{"compound": "Fe-Pd-Cu compound FePd2Cu", "space_group": "No. 139", "method": "EAM (force field)", "remark": "without LO-TO splitting", "top zone-centre optical mode [1/cm]": 242}
{"compound": "Si3Ge2Sn", "space_group": "No. 8", "method": "PET-OMat-S (machine-learned potential)", "remark": "without LO-TO splitting", "top zone-centre optical mode [1/cm]": 456}
{"compound": "Sc-Rh-Cu compound ScRhCu2", "space_group": "No. 139", "method": "DFT (LDA)", "remark": "without LO-TO splitting", "top zone-centre optical mode [1/cm]": 275}
{"compound": "Ni7Cu2", "space_group": "P-62m", "method": "DFT-PBEsol", "remark": "without LO-TO splitting", "top zone-centre optical mode [1/cm]": 301}
{"compound": "Sr-Ca compound Sr4Ca3", "space_group": "No. 139", "method": "PET-MAD-S 1.6 (machine-learned potential)", "remark": "doubtful: it relaxed to a cell whose proportions differ from the given one's by over 8%; without LO-TO splitting", "top zone-centre optical mode [1/cm]": 146}
{"compound": "Nb-Ru-Rh-Al compound NbRuRhAl", "space_group": "No. 99", "method": "DFT-PBEsol", "remark": "without LO-TO splitting", "top zone-centre optical mode [1/cm]": 348}
{"compound": "Ta-Nb-Mo compound TaNb2Mo3", "space_group": "No. 51", "method": "SevenNet-0 (machine-learned potential)", "remark": "without LO-TO splitting", "top zone-centre optical mode [1/cm]": 183}
{"compound": "Co-Pt-Ni compound CoPtNi2", "space_group": "No. 139", "method": "EAM (force field)", "remark": "without LO-TO splitting", "top zone-centre optical mode [1/cm]": 284}
{"compound": "ordered ZnSe0.5Te0.5", "space_group": "No. 8", "method": "DFT-PBEsol", "remark": "without LO-TO splitting", "top zone-centre optical mode [1/cm]": 213}
{"compound": "Ag5F6 (silver fluoride)", "space_group": "No. 12", "method": "DFT-PBEsol", "remark": "without LO-TO splitting", "top zone-centre optical mode [1/cm]": 312}
{"compound": "Al3PAs2", "space_group": "No. 44", "method": "DFT-PBEsol", "remark": "without LO-TO splitting", "top zone-centre optical mode [1/cm]": 418}
{"compound": "Rh-In compound Rh7In3", "space_group": "No. 12", "method": "PET-OMat-S (machine-learned potential)", "remark": "without LO-TO splitting", "top zone-centre optical mode [1/cm]": 216}